DFT results

[r2SCAN+rVV10] Co adatom on bare InAs(110) (remark: the adatom is only metastable, as it can enter the surface; the adatom is metastable, as it's lower once it enters or rearranges the surface; it lies within the top layers, so is no ordinary adatom): distance to the nearest As atom (at its lowest site) = 2.38 Å, height above the clean surface's outermost atom (at its lowest site) = -0.57 Å, Bader charge (at its lowest site) = 0.22 e, magnitude of its Hirshfeld spin moment (at its lowest site) = 1.58 μB